1. CsCl-type CsI (Pm-3m), (110) surface, 6.6 Å film: GGA-PBE surface energy 0.10 J/m²
2. Ti2N2O (Cmc21), (010) surface, 6.0 Å film: GGA-PBEsol surface energy 1.42 J/m²
3. PtNiGeSi (Pmn21, orthorhombic), (1 0 0) surface plane, t_film = 10.7 Å: GGA-PBE (remark: doubtful: it includes the strain energy of another functional's geometry) surface energy 1.43 J/m²
4. bcc wolfram, (1 1 1) surface plane, t_film = 6.4 Å: GGA-PBE (remark: doubtful: it includes the strain energy of another functional's geometry) surface energy 3.79 J/m² [experiment: W (Im-3m): mean surface energy 2.9 J/m² (crystal-vapor)]
5. Mn (Fm-3m), (111) surface, 6.1 Å film: GGA-PBE (remark: doubtful) surface energy 2.72 J/m²
6. NaCl-type lanthanum monoselenide, (1 1 0) surface plane, t_film = 12.7 Å: DFT-LDA surface energy 1.09 J/m²
7. C11b NbSi2 (I4/mmm), (001) surface, 8.2 Å film: MACE-MPA-0 (machine-learned potential) surface energy 1.86 J/m²
8. wurtzite gallium mononitride (P63mc, hexagonal), (10-10) surface plane, t_film = 8.3 Å: GGA-PBE (remark: doubtful: it includes the strain energy of another functional's geometry) surface energy 1.78 J/m²